Simulation summary

Crystal & Space group & System & Theory & Largest wavenumber from the one-atom partial Hessian (rest of the lattice frozen) [cm-1] & Einstein wavenumber along the intermediate principal axis (all other atoms fixed) [cm-1] & ν̃_E (softest axis, all other atoms fixed) [cm-1] \\
\hline
monoclinic HfO2 & P21/c & C on O's site next to S on O's site, charge +1, at a 3-fold site of O, C1 symmetry, atom: the defect's C, with 1 S, 3 Hf and 2 O as neighbours & r2SCAN meta-GGA & 767 & 626 & 388 \\
Si (silicon) & - & N on a lattice site neighboring N on a lattice site, charge 0, D3d symmetry, atom: the other of the defect's two N, with 3 Si as neighbours & r2SCAN meta-GGA & 615 & 614 & 346 \\